DFT results

Formula & Symmetry & Functional & Formation energy per atom [eV/atom] \\
\hline
YGe3 & Cmcm & PBEsol & -0.54 \\
CuGaP4Si2 & I-42m & HSE06+D3 & -0.30 \\
Hg2InLiTe4 & I-4 & r2SCAN & -0.49 \\
GaLaLiN4Nb & P31 & r2SCAN & -1.11 \\
BiAlSe2 & C2/c & r2SCAN+rVV10 & -0.68 \\
C12H9BNF5 & P1 & r2SCAN+rVV10 & -0.34 \\
Mg3In2GaAs3Se3 & Pmm2 & HSE06 & -0.85 \\
cubic perovskite strontium ferrate(IV) & Pm-3m & r2SCAN & -2.28 \\
ordered Ga0.75Al0.25P & P-43m & HSE06 & -0.57 \\
BCu2InSe4 & I-4 & r2SCAN & -0.34 \\
Ba5AgBi3 & P63/mcm & r2SCAN+rVV10 & -1.02 \\
Na3O15Si6Y & C2/m & r2SCAN & -2.98 \\
brannerite-type ZnV2O6 & C2/m & r2SCANh & -2.34 \\
CNTa4 & P-3m1 & r2SCAN & -0.81 \\
BiCs4FeO6 & Amm2 & r2SCAN+U & -1.53 \\
orthorhombic GaO5ScSr2 & - & r2SCAN & -3.08 \\
Co2Zn & I4/mmm & r2SCAN & 0.02 \\
Cs2(NO3)Cl & Pnma & r2SCAN+rVV10 & -1.46 \\
CuIn5Te8 & I-4m2 & r2SCAN+rVV10 & -0.40 \\
delafossite copper indium oxide & - & r2SCAN+rVV10 & -1.36 \\
In2Ta4O11 & R-3c & r2SCAN & -2.69 \\
ZnTiN2 & P3m1 & PBEsol & -0.92 \\
Cs4CuF22Ta3 & P-1 & r2SCAN+rVV10 & -3.27 \\
potassium metagallate (KGaO2) & Pna21 & r2SCAN & -2.04 \\
Al3CrZr24N32 & Pm-3m & r2SCAN & -1.79 \\
Co2Li & Fd-3m & r2SCAN & 0.20 \\
ZrTi3O8 & P2 & HSE06 & -3.27 \\
Ir2Sb4SnTe & Pnnm & r2SCAN & -0.42 \\
Ba4Mn3O10 & Cmce & r2SCAN+U & -2.61 \\
Cr5GaSe8 & C2/m & r2SCAN & -0.74 \\
C4Na3S & Immm & r2SCAN & -0.42 \\
CuScS2 & P3m1 & r2SCAN & -1.49 \\